## gaseous GeCl4(py), name: tetrachloro(pyridine)germanium
B2GP-PLYP-D3(BJ)//ωB97X-D3(BJ) results
remark: not checked against measurements
vertical IP: 10.35 eV
vertical electron affinity: 0.20 eV
AEA (anion consists of loosely bound fragments): 1.99 eV
VDE (anion optimizes to a loose complex of fragments): 3.79 eV

## gaseous TiCl2(NEtMe), name: dichloro(ethylmethylamido)titanium
PBE0-D3(BJ)//ωB97X-D3(BJ) results
remark: not checked against measurements
vertical IP: 7.70 eV
IE_ad (rearranged cation structure): 7.31 eV
vertical electron affinity: 0.78 eV
electron affinity (adiabatic): 1.22 eV
vertical detachment energy of the anion: 1.73 eV

## gaseous TeI2, name: tellurium diiodide
PBE0-D3(BJ)//ωB97X-D3(BJ) results
remark: not checked against measurements
vertical IP: 8.04 eV
adiabatic ionization energy: 8.08 eV
electron affinity (adiabatic): 2.70 eV

## gaseous MoO(NH2)2, name: diamidooxomolybdenum
PBE0-D3(BJ)//ωB97X-D3(BJ) results
remark: not checked against measurements; a ground state's spin is unsure
vertical IP: 6.90 eV
adiabatic ionization energy: 6.86 eV
vertical electron affinity: 0.11 eV
electron affinity (adiabatic): 0.91 eV

## gaseous WO2(NMe2), name: (dimethylamido)dioxotungsten
B2GP-PLYP-D3(BJ)//ωB97X-D3(BJ) results
remark: not checked against measurements
vertical IP: 8.49 eV
adiabatic ionization energy: 7.86 eV
vertical electron affinity: 1.52 eV
electron affinity (adiabatic): 1.69 eV
vertical detachment energy of the anion: 1.75 eV

## gaseous Pt(acac)2, name: bis(acetylacetonato)platinum
B2GP-PLYP-D3(BJ)//ωB97X-D3(BJ) results
remark: not checked against measurements
vertical IP: 7.50 eV
adiabatic ionization energy: 7.32 eV
electron affinity (adiabatic): -0.02 eV
vertical detachment energy of the anion: 0.19 eV

## gaseous AlF3(CO), name: carbonyltrifluoroaluminium
ωB97M-V//ωB97X-D3(BJ) results
remark: not checked against measurements; unsure, as CCSD(T) disagrees
vertical IP: 14.07 eV

## gaseous CCl2I, name: dichloroiodomethyl radical
ωB97M-V//ωB97X-D3(BJ) results
remark: not checked against measurements
vertical IP: 8.07 eV
vertical electron affinity: 1.00 eV
electron affinity (adiabatic): 2.15 eV
vertical detachment energy of the anion: 3.13 eV

## gaseous BaMe, name: methylbarium
r²SCAN-D4//ωB97X-D3(BJ) results
remark: not checked against measurements
vertical IP: 4.62 eV
adiabatic ionization energy: 4.59 eV
vertical electron affinity: 0.62 eV
electron affinity (adiabatic): 0.64 eV
vertical detachment energy of the anion: 0.64 eV

## gaseous ClNO, name: nitrosyl chloride
PBE0-D3(BJ)//ωB97X-D3(BJ) results
remark: not checked against measurements
vertical IP: 11.32 eV
first adiabatic ionization energy (cation fragmented but still loosely held together): 10.71 eV
vertical electron affinity: 1.25 eV
AEA (anion consists of loosely bound fragments): 2.11 eV
VDE (anion optimizes to a loose complex of fragments): 3.26 eV

## gaseous SH(NEtMe), name: (ethylmethylamido)hydridosulfur
PBE0-D3(BJ)//ωB97X-D3(BJ) results
remark: not checked against measurements
vertical IP: 8.85 eV
adiabatic ionization energy: 7.53 eV
AEA (anion consists of loosely bound fragments): 0.24 eV
VDE (anion optimizes to a loose complex of fragments): 2.57 eV

## gaseous SiH3(iPr-amd), name: (N,N'-diisopropylacetamidinato)silane
PBE0-D3(BJ)//ωB97X-D3(BJ) results
remark: not checked against measurements
vertical IP: 7.76 eV
IE_ad (rearranged cation structure): 6.87 eV

## gaseous Sn(OMe), name: methoxotin
r²SCAN-D4//ωB97X-D3(BJ) results
remark: not checked against measurements
vertical IP: 6.81 eV
adiabatic ionization energy: 6.48 eV
vertical electron affinity: 0.91 eV
electron affinity (adiabatic): 1.06 eV
vertical detachment energy of the anion: 1.13 eV

## gaseous GaCl3(AsH3), name: (arsine)trichlorogallium
PBE0-D3(BJ)//ωB97X-D3(BJ) results
remark: not checked against measurements
vertical IP: 10.43 eV
vertical electron affinity: 0.34 eV
AEA (anion consists of loosely bound fragments): 1.53 eV
VDE (anion optimizes to a loose complex of fragments): 3.36 eV

## gaseous SiMe3Br, name: bromotrimethylsilane
B2GP-PLYP-D3(BJ)//ωB97X-D3(BJ) results
remark: not checked against measurements
vertical IP: 10.09 eV
adiabatic ionization energy: 9.69 eV

## gaseous GeF4(OH2), name: aquatetrafluorogermanium
ωB97M-V//ωB97X-D3(BJ) results
remark: not checked against measurements
vertical IP: 13.94 eV
vertical electron affinity: 0.01 eV
AEA (anion consists of loosely bound fragments): 1.66 eV
VDE (anion optimizes to a loose complex of fragments): 4.25 eV

## gaseous SiH2(NEtMe), name: (ethylmethylamido)dihydridosilicon
B2GP-PLYP-D3(BJ)//ωB97X-D3(BJ) results
remark: not checked against measurements
vertical IP: 6.89 eV
adiabatic ionization energy: 6.13 eV
vertical electron affinity: 0.25 eV
electron affinity (adiabatic): 0.99 eV
vertical detachment energy of the anion: 1.82 eV

## gaseous WH2F3, name: trifluorodihydridotungsten
CCSD(T)//ωB97X-D3(BJ) results
remark: not checked against measurements
vertical IP: 8.90 eV
adiabatic ionization energy: 8.60 eV
vertical electron affinity: 0.87 eV

## gaseous RuOCl4, name: tetrachlorooxoruthenium
r²SCAN-D4//ωB97X-D3(BJ) results
remark: not checked against measurements
vertical IP: 10.05 eV
IE_ad (rearranged cation structure): 10.31 eV
vertical electron affinity: 3.51 eV
electron affinity (adiabatic): 4.27 eV
vertical detachment energy of the anion: 4.47 eV

## gaseous LaCl3(PH3), name: trichloro(phosphine)lanthanum
r²SCAN-D4//ωB97X-D3(BJ) results
remark: not checked against measurements
vertical IP: 9.90 eV
adiabatic ionization energy: 8.95 eV
vertical electron affinity: 0.56 eV
electron affinity (adiabatic): 1.11 eV
vertical detachment energy of the anion: 1.43 eV

## gaseous Sn(CF3), name: (trifluoromethyl)tin
r²SCAN-D4//ωB97X-D3(BJ) results
remark: not checked against measurements
vertical IP: 7.87 eV
adiabatic ionization energy: 7.80 eV
vertical electron affinity: 1.69 eV
electron affinity (adiabatic): 1.81 eV
vertical detachment energy of the anion: 1.86 eV

## gaseous Zr(OEt), name: ethoxozirconium
PBE0-D3(BJ)//ωB97X-D3(BJ) results
remark: not checked against measurements
vertical IP: 5.74 eV
adiabatic ionization energy: 5.69 eV
vertical electron affinity: 0.42 eV
electron affinity (adiabatic): 0.52 eV
vertical detachment energy of the anion: 0.63 eV

## gaseous SiI(NMe2)3, name: tris(dimethylamino)iodosilane
ωB97M-V//ωB97X-D3(BJ) results
remark: not checked against measurements
vertical IP: 8.21 eV
adiabatic ionization energy: 7.68 eV

## gaseous InMe2(vinyl), name: dimethyl(vinyl)indium
ωB97M-V//ωB97X-D3(BJ) results
remark: not checked against measurements
vertical IP: 9.12 eV
adiabatic ionization energy: 8.15 eV
electron affinity (adiabatic): 0.31 eV
vertical detachment energy of the anion: 1.06 eV